DFT results

LDA gives tin on the antimony site (SnSb) in rhombohedral YCd2SbO6 (space group R3) (1/4 substitution) (remark: doubtful: the moment doesn't fit the electron count, so bands are partly filled on this k-mesh) a net magnetic moment of the simulation cell (spin only) of 0.868 μB and a max. atomic spin moment ms of 0.096 μB.